DFT results

According to rev-vdW-DF2, CH3NH adsorbed on Al-terminated Ni2Al3(10-11) has a shortest N–Al bond length between adsorbate and surface of 2.02 Å, a r(C–H) within the adsorbate of 1.10 Å, a r(C–N) within the adsorbate of 1.48 Å and a r(N–H) within the adsorbate of 1.03 Å.